Computed values

Task: estimate the r2SCAN+U result for Ni31MnO32 in P2/m.
Answer: incompressibility 211 GPa